I-4 ZnAl2Se4(001) on Pnma Ca2Sn(001) / r²SCAN+rVV10 / work of separation 1.11 J/m2 / smallest cross-interface atomic separation 2.51 Å / potential step due to the interface dipole 1.88 eV
HgMgS (31.25% Hg)/MgS heterojunction (substrate: GaAs(001)) / HSE06 + spin-orbit coupling / CBO (MgS − Hg₀.₃₁₂₅Mg₀.₆₈₇₅S) 1.180 eV / VBO (Hg₀.₃₁₂₅Mg₀.₆₈₇₅S − MgS) 0.760 eV / calculated band gap E_g of Hg₀.₃₁₂₅Mg₀.₆₈₇₅S 2.594 eV / calculated band gap E_g of MgS 4.534 eV
ScGa₂ deposited on AlGaN₂ (0001) / r²SCAN with HSE06 band edges (remark: this method failed its lab check) / electron Schottky barrier 1.71 eV / hole Schottky barrier 2.47 eV
VPt₃ deposited on c-BN (001) / r2SCAN meta-GGA / specific interfacial energy 3.19 J/m2